Calculated properties

DFT (r2SCAN) run on HfMn2 in R-3m, #166 finished: shear modulus = 93.9 GPa, modulus of elasticity in tension = 193 GPa, Poisson's coefficient ν = 0.03, D_calc = 10.3 g cm⁻³, bulk modulus B = 68.2 GPa, elastic anisotropy index Aᵁ = 0.07
DFT (r2SCAN) run on La4AuIn3 in P4/mmm, #123 finished: shear modulus = 20.2 GPa, modulus of elasticity in tension = 53.9 GPa, Poisson's coefficient ν = 0.33, D_calc = 7.62 g cm⁻³, bulk modulus B = 52.9 GPa, elastic anisotropy index Aᵁ = 2.1
DFT (r2SCAN) run on Ba2YInO5 in Cmc21, #36 finished: shear modulus = 41.1 GPa, modulus of elasticity in tension = 107 GPa, Poisson's coefficient ν = 0.30, D_calc = 6.19 g cm⁻³, bulk modulus B = 79.3 GPa, elastic anisotropy index Aᵁ = 1.0
DFT (r2SCAN) run on BaAuZn2Ga in I4mm, #107 finished: shear modulus = 15.3 GPa, modulus of elasticity in tension = 42.4 GPa, Poisson's coefficient ν = 0.38, D_calc = 7.99 g cm⁻³, bulk modulus B = 59.7 GPa, elastic anisotropy index Aᵁ = 8.2
DFT (r2SCAN) run on HfZrIr2 in Cmcm finished: shear modulus = 74.9 GPa, modulus of elasticity in tension = 201 GPa, Poisson's coefficient ν = 0.34, D_calc = 15 g cm⁻³, bulk modulus B = 207 GPa, elastic anisotropy index Aᵁ = 0.58
r²SCAN+U run on SrFeRuO6 in P312, #149 finished: shear modulus = 46.4 GPa, modulus of elasticity in tension = 121 GPa, Poisson's coefficient ν = 0.31, D_calc = 4.80 g cm⁻³, bulk modulus B = 98.0 GPa, elastic anisotropy index Aᵁ = 0.99
DFT (r2SCAN) run on Ba2IrO6 in P63mc, #186 finished: shear modulus = 32.2 GPa, modulus of elasticity in tension = 84.6 GPa, Poisson's coefficient ν = 0.31, D_calc = 7.08 g cm⁻³, bulk modulus B = 75.3 GPa, elastic anisotropy index Aᵁ = 0.05
r²SCAN+rVV10 run on ordered GaSb0.5P0.5 in P-4m2, #115 finished: shear modulus = 43.5 GPa, modulus of elasticity in tension = 108 GPa, Poisson's coefficient ν = 0.24, D_calc = 5.05 g cm⁻³, bulk modulus B = 69.2 GPa, elastic anisotropy index Aᵁ = 0.38
DFT (r2SCAN) run on TiRe in Pm-3m, #221 finished: shear modulus = 79.2 GPa, modulus of elasticity in tension = 214 GPa, Poisson's coefficient ν = 0.35, D_calc = 13 g cm⁻³, bulk modulus B = 241 GPa, elastic anisotropy index Aᵁ = 0.20
r²SCAN+rVV10 run on Ba2NiAs2 in C2/m, #12 finished: shear modulus = 28.9 GPa, modulus of elasticity in tension = 73.0 GPa, Poisson's coefficient ν = 0.26, D_calc = 5.91 g cm⁻³, bulk modulus B = 50.9 GPa, elastic anisotropy index Aᵁ = 0.18
r²SCAN+rVV10 run on vanadium monotelluride (VTe) in P4/nmm, #129 finished: shear modulus = 17.5 GPa, modulus of elasticity in tension = 42.7 GPa, Poisson's coefficient ν = 0.22, D_calc = 5.83 g cm⁻³, bulk modulus B = 24.1 GPa, elastic anisotropy index Aᵁ = 1.0
DFT (r2SCAN) run on Ta2Ga3Al in C2/m finished: shear modulus = 56.3 GPa, modulus of elasticity in tension = 148 GPa, Poisson's coefficient ν = 0.31, D_calc = 9.71 g cm⁻³, bulk modulus B = 128 GPa, elastic anisotropy index Aᵁ = 0.60
DFT (r2SCAN) run on Sr2YRh9 in R-3m finished: shear modulus = 49.7 GPa, modulus of elasticity in tension = 134 GPa, Poisson's coefficient ν = 0.34, D_calc = 9.22 g cm⁻³, bulk modulus B = 143 GPa, elastic anisotropy index Aᵁ = 0.77
DFT (r2SCAN) run on Ni5GaS in P4/mmm, #123 finished: shear modulus = 73.9 GPa, modulus of elasticity in tension = 197 GPa, Poisson's coefficient ν = 0.33, D_calc = 8.29 g cm⁻³, bulk modulus B = 194 GPa, elastic anisotropy index Aᵁ = 0.20
r²SCAN+rVV10 run on RbCeS2 in R-3m, #166 finished: shear modulus = 25.0 GPa, modulus of elasticity in tension = 62.8 GPa, Poisson's coefficient ν = 0.26, D_calc = 4.06 g cm⁻³, bulk modulus B = 42.6 GPa, elastic anisotropy index Aᵁ = 0.61
DFT (r2SCAN) run on ZrCu2Ga2 in I4/mmm finished: shear modulus = 51.3 GPa, modulus of elasticity in tension = 136 GPa, Poisson's coefficient ν = 0.33, D_calc = 7.73 g cm⁻³, bulk modulus B = 131 GPa, elastic anisotropy index Aᵁ = 0.48
DFT (r2SCAN) run on KH3F4 in R-3c finished: shear modulus = 9.9 GPa, modulus of elasticity in tension = 25.9 GPa, Poisson's coefficient ν = 0.30, D_calc = 2.13 g cm⁻³, bulk modulus B = 19.0 GPa, elastic anisotropy index Aᵁ = 1.1
DFT (r2SCAN) run on TaCuSi in Pnma, #62 finished: shear modulus = 108 GPa, modulus of elasticity in tension = 276 GPa, Poisson's coefficient ν = 0.28, D_calc = 11 g cm⁻³, bulk modulus B = 207 GPa, elastic anisotropy index Aᵁ = 0.21
DFT (r2SCAN) run on CaPtAg in Imma, #74 finished: shear modulus = 40.8 GPa, modulus of elasticity in tension = 108 GPa, Poisson's coefficient ν = 0.32, D_calc = 9.56 g cm⁻³, bulk modulus B = 102 GPa, elastic anisotropy index Aᵁ = 0.50
DFT (r2SCAN) run on Ba5InSi2 in I4/mcm, #140 finished: shear modulus = 13.7 GPa, modulus of elasticity in tension = 34.4 GPa, Poisson's coefficient ν = 0.25, D_calc = 4.37 g cm⁻³, bulk modulus B = 23.3 GPa, elastic anisotropy index Aᵁ = 0.12
r²SCAN+rVV10 run on Tb6IrI10 in P-1 finished: shear modulus = 14.5 GPa, modulus of elasticity in tension = 35.6 GPa, Poisson's coefficient ν = 0.23, D_calc = 6.41 g cm⁻³, bulk modulus B = 21.4 GPa, elastic anisotropy index Aᵁ = 0.47
DFT (r2SCAN) run on TmRhB4 in Pbam, #55 finished: shear modulus = 160 GPa, modulus of elasticity in tension = 388 GPa, Poisson's coefficient ν = 0.22, D_calc = 8.77 g cm⁻³, bulk modulus B = 228 GPa, elastic anisotropy index Aᵁ = 0.23
DFT (r2SCAN) run on NASICON-type rubidium zirconium phosphate finished: shear modulus = 50.5 GPa, modulus of elasticity in tension = 133 GPa, Poisson's coefficient ν = 0.32, D_calc = 3.42 g cm⁻³, bulk modulus B = 122 GPa, elastic anisotropy index Aᵁ = 0.91; vs experiment: density 3.48 g/cm³ (single crystal, X-ray density, X-ray diffraction)
r²SCAN+rVV10 run on Pb2Se5 in P1 finished: shear modulus = 16.3 GPa, modulus of elasticity in tension = 41.4 GPa, Poisson's coefficient ν = 0.27, D_calc = 6.95 g cm⁻³, bulk modulus B = 30.0 GPa, elastic anisotropy index Aᵁ = 0.84
DFT (r2SCAN) run on BaSr2F7 in C2/m, #12 finished: shear modulus = 20.2 GPa, modulus of elasticity in tension = 54.4 GPa, Poisson's coefficient ν = 0.35, D_calc = 4.19 g cm⁻³, bulk modulus B = 59.4 GPa, elastic anisotropy index Aᵁ = 1.8
DFT (r2SCAN) run on Mn3ZnC in Pm-3m finished: shear modulus = 92.5 GPa, modulus of elasticity in tension = 221 GPa, Poisson's coefficient ν = 0.19, D_calc = 6.43 g cm⁻³, bulk modulus B = 120 GPa, elastic anisotropy index Aᵁ = 0.09
DFT (r2SCAN) run on Sr2BN2F in Pnma finished: shear modulus = 22.3 GPa, modulus of elasticity in tension = 60.8 GPa, Poisson's coefficient ν = 0.36, D_calc = 3.94 g cm⁻³, bulk modulus B = 72.5 GPa, elastic anisotropy index Aᵁ = 2.7; vs experiment: Sr2BN2F (orthorhombic): density 3.933 g/cm³ (X-ray density)
DFT (r2SCAN) run on Ti4NbIr3 in Pmmm finished: shear modulus = 80.7 GPa, modulus of elasticity in tension = 215 GPa, Poisson's coefficient ν = 0.33, D_calc = 11.7 g cm⁻³, bulk modulus B = 210 GPa, elastic anisotropy index Aᵁ = 0.54
DFT (r2SCAN) run on ScNiBC in P4/nmm, #129 finished: shear modulus = 107 GPa, modulus of elasticity in tension = 270 GPa, Poisson's coefficient ν = 0.26, D_calc = 4.94 g cm⁻³, bulk modulus B = 187 GPa, elastic anisotropy index Aᵁ = 0.19
DFT (r2SCAN) run on Zr6AlSn2 in P-62m, #189 finished: shear modulus = 58.9 GPa, modulus of elasticity in tension = 150 GPa, Poisson's coefficient ν = 0.27, D_calc = 6.65 g cm⁻³, bulk modulus B = 109 GPa, elastic anisotropy index Aᵁ = 0.35
DFT (r2SCAN) run on RbHIF7 in P-1, #2 finished: shear modulus = 7.7 GPa, modulus of elasticity in tension = 20.0 GPa, Poisson's coefficient ν = 0.31, D_calc = 3.85 g cm⁻³, bulk modulus B = 16.9 GPa, elastic anisotropy index Aᵁ = 0.47
DFT (r2SCAN) run on ScZrRu in Cmcm, #63 finished: shear modulus = 59.7 GPa, modulus of elasticity in tension = 152 GPa, Poisson's coefficient ν = 0.27, D_calc = 6.88 g cm⁻³, bulk modulus B = 112 GPa, elastic anisotropy index Aᵁ = 0.20